{"compound": "hydroxylated monoclinic HfO2(-111) surface bearing 2.3 terminal OH and 2.3 bridging OH per nm²", "system": "reaction O-H* + SiH(NMe2)3 → O-SiH(NMe2)2* + HNMe2 (first ligand exchange), 1.31 nm² cell", "method": "r2SCAN+rVV10", "remark": "not checked against measurements; includes a rearrangement after desorption; other bonds change too; the by-product is still bonded", "energy cost of releasing the product molecule from the surface into the gas phase [eV]": -0.11}